Q: What does RPBE//r2SCAN+rVV10 give for the etch reaction HfF4(s) + 2 CH3CN(g) → HfF4(CH3CN)2(g) of bulk HfF4 crystal (C2/c) (remark: only r2SCAN+rVV10 has a lab check's verdict)?
A: The energy of the overall reaction per atom removed is -0.19 eV.

Q: What does rev-vdW-DF2 give for the reaction Zr(CH3O)(MeCp)2* → Zr(MeCp)2* + CH3O* on Al-terminated D023-ZrAl3(110) (remark: this method missed its lab check; the barrier may be far too high, as the path may not begin at the reactant's lowest pose)?
A: The activation barrier relative to the adsorbed reactant is 1.25 eV.